Computed values

Crystal, Symmetry, System, measured, Functional, Remark, Result
CaYCu2Ge2, No. 164, "(11-20) surface, 4.2 Å thick", -, r2SCAN meta-GGA, -, average nearest-neighbour interatomic distance 2.569 angstrom; film thickness t from the outermost nuclear positions 2.816 angstrom; min. internuclear distance 2.438 angstrom
TiPt3S3Se5, No. 8, -, -, r2SCAN+D3(BJ), -, a-axis lattice constant 23.09 angstrom; cell parameter along the b axis 3.605 angstrom; c 6.138 angstrom
FeCo4, -, "slab model of the (0001) surface, t_film ≈ 8 Å, surface ∥ parent {111}_cubic, outermost Co → Ni", -, LDA (VWN), -, magnetic moment 1.58 μB per atom
TiPd3Zn4, No. 123, -, -, DFT (PBEsol), -, volume per atom 14.1 Å³ per atom
La4Ir3RhAu2, Cm, -, -, DFT (PBEsol), -, formation enthalpy -0.63 eV atom⁻¹
BaMn3O6, No. 12, -, -, HSE06 hybrid DFT, not the ground state, N(E) within ~0.4 eV of E_F 0.107 states/eV per atom; spin polarization ratio near the Fermi energy 100 %; largest on-site spin moment 3.484 Bohr magnetons
Ca4Ag2BiSbS8, No. 12, -, -, DFT (PBEsol), -, volume per atom 21.9 Å³ per atom
Cs2K2Mg4Sb3As, No. 107, -, -, DFT (PBEsol), -, longitudinal sound velocity v_l (polycrystalline) 3.131 km s⁻¹; transverse wave speed c_T in a polycrystalline solid 1.816 km s⁻¹; Debye temperature Θ_D from the average sound velocity 187.9 K
WZ InAs, -, "Bi_{In}, sublattice concentration 1/18", -, DFT-LDA, doubtful, M_tot per cell 0.212 Bohr magnetons; largest on-site spin moment 0.042 Bohr magnetons
MgLa12In3, P4/mmm, "Hf substituting for La (site 2 of 5), 8.33% Hf", -, r2SCAN meta-GGA, -, a-axis lattice constant 5.074 angstrom; c 19.91 angstrom; ⟨d⟩ from the doped site to its 12 NNs 3.465 angstrom; relative variation of the volume per atom -2.780 %
KCdFCl2, No. 11, -, -, DFT (PBEsol), -, calculated electronic band gap 3.87 eV
HfSiO4, No. 141, -, HfSiO4 (amorphous): band gap 6.0 eV, DSH, -, calculated electronic band gap 8.66 eV
NiAs-type SnCu, No. 194, "Pt_{Sn}, sublattice concentration 1/16", -, r2SCAN meta-GGA, -, N(E) within ~0.4 eV of E_F 0.337 states/eV per atom
Ag3PSe4, No. 31, "Sb_{Se} (site 1 of 3), sublattice concentration 1/16", -, vdW-DF-cx, -, M_tot per cell 0.997 Bohr magnetons; largest on-site spin moment 0.446 Bohr magnetons
vacancy-ordered double perovskite Cs2TeCl6, -, "(111) surface, 6.0 Å thick", -, PBE0@PBE, -, calculated smallest direct gap 4.535 eV
AgPd2AuO4, P2/m, "neutral Pd vacancy (4-fold site), 24-atom cell", -, HSE06 hybrid DFT, -, calculated largest E_g near the Fermi energy 0.613 eV; calculated highest occupied to lowest unoccupied eigenvalue gap 0.000 eV
Ta3Zn2N, No. 213, "(001) surface, 3.5 Å thick", -, GAM, "doubtful: the k-mesh, or the interpolation on it, may be too coarse", work function 3.88 eV
Cs2NaWF6, No. 225, "Ba_{Cs}, sublattice concentration 1/6", -, r2SCAN meta-GGA, -, a-axis lattice constant 8.776 angstrom; ⟨d⟩ from the doped site to its 12 NNs 2.874 angstrom; relative variation of the volume per atom -1.343 %
La2IrRh2Hg, No. 12, -, -, DFT (PBEsol), -, formation enthalpy -0.54 eV atom⁻¹
ZrTaNi4Si4, Cmmm, -, -, LAK, doubtful: it includes the strain energy of another functional's geometry, mixing energy relative to TaNi2Si2 and ZrNi2Si2 in the I4/mmm structure 7.879 meV/atom
Ta2MoCo9, No. 164, "(0001) surface, 18.6 Å thick", -, r2SCAN+rVV10, -, N(E) within ~0.2 eV of E_F 0.927 states/eV per atom
La2FeCoSn2N2, P-4m2, -, -, SOGGA, -, N(E) within ~0.4 eV of E_F 0.628 states/eV per atom; spin polarization ratio near the Fermi energy -40.64 %; largest on-site spin moment 2.188 Bohr magnetons
LiLa2FeO6, No. 148, "Lu_{La}, 25% Lu doping", -, DD-RSH-CAM, not the ground state, calculated largest E_g near the Fermi energy 1.855 eV; calculated highest occupied to lowest unoccupied eigenvalue gap 1.855 eV; M_tot per cell 6 Bohr magnetons; largest on-site spin moment 3.480 Bohr magnetons
V6RhNi, No. 200, -, -, HSE06 hybrid DFT, -, volume per atom 12.7 Å³ per atom